{"compound": "TaMo3S7Te", "space_group": "P3m1", "system": "P substituting for S (site 1 of 7), 1 in 28", "method": "HSE12s", "average DOS within approximately ±0.4 eV of the Fermi level [states/eV per atom]": 0.184}
{"compound": "CoIrF6", "space_group": "R-3", "system": "neutral F vacancy (V_F), supercell of 32 atoms", "method": "PBEsol", "average DOS within approximately ±0.4 eV of the Fermi level [states/eV per atom]": 0.776, "degree of spin polarisation around E_F [%]": -54.97, "total spin magnetic moment of the cell [μB]": 14.99, "highest spin moment of any atom [μB]": 2.738}
{"compound": "TiRhCu2", "space_group": "P4/mmm", "system": "neutral Cu vacancy (V_Cu), supercell of 32 atoms", "method": "WC", "average DOS within approximately ±0.4 eV of the Fermi level [states/eV per atom]": 0.865}
{"compound": "Au14CuIn", "space_group": "Amm2", "system": "neutral Au vacancy (V_Au) (site 4 of 7), supercell of 32 atoms", "method": "PBEsol", "average DOS within approximately ±0.4 eV of the Fermi level [states/eV per atom]": 0.302}
{"compound": "Pd5CuSn2", "space_group": "Pbam", "method": "vdW-DF3-opt1", "average DOS within approximately ±0.4 eV of the Fermi level [states/eV per atom]": 0.372}
{"compound": "La10Sn4O3", "space_group": "I4/mmm", "system": "Al incorporated on the Sn sublattice (Al_Sn) (9-fold site), on 1 of 8 sublattice sites", "method": "LDA", "average DOS within approximately ±0.4 eV of the Fermi level [states/eV per atom]": 0.819}
{"compound": "ordered Hf1.5Ti0.5CN", "space_group": "C2/m", "system": "neutral interstitial N (N_i), supercell of 48 atoms", "method": "rev-vdW-DF2", "average DOS within approximately ±0.4 eV of the Fermi level [states/eV per atom]": 0.285}
{"compound": "Mn3FeS6", "space_group": "R-3", "method": "r2SCAN", "average DOS within approximately ±0.4 eV of the Fermi level [states/eV per atom]": 0.610, "degree of spin polarisation around E_F [%]": 26.92, "highest spin moment of any atom [μB]": 4.009}
{"compound": "Ba2IrO4", "space_group": "I4/mmm", "system": "Se incorporated on the O sublattice (Se_O) (next to 1 Ir), on 1 of 20 sublattice sites", "method": "optB86b-vdW", "average DOS within approximately ±0.4 eV of the Fermi level [states/eV per atom]": 0.510}
{"compound": "Mn2Fe4CoPd5", "space_group": "Pmm2", "method": "PBEsol", "remark": "not the ground state", "average DOS within approximately ±0.4 eV of the Fermi level [states/eV per atom]": 0.952, "degree of spin polarisation around E_F [%]": -45.11, "highest spin moment of any atom [μB]": 3.761}
{"compound": "CaPd2P2", "space_group": "P2/m", "system": "neutral B at an interstitial site (B_i), supercell of 30 atoms", "method": "MS1", "average DOS within approximately ±0.4 eV of the Fermi level [states/eV per atom]": 0.299}
{"compound": "Fe7Al4Ge6", "space_group": "Im-3m", "method": "PBEsol", "average DOS within approximately ±0.4 eV of the Fermi level [states/eV per atom]": 0.602, "degree of spin polarisation around E_F [%]": -63.35, "highest spin moment of any atom [μB]": 1.604}